## sinoite (Si₂N₂O), fluorine substituting for oxygen (FO), charge +1, atom: N with 3 Si at 1.68 to 1.75 Å, 2.7 Å from the defect
DFT (r2SCAN) results
Bader charge of N (ground state): -2.30 e
change in the Bader charge of N (from the perfect crystal): 0.01 e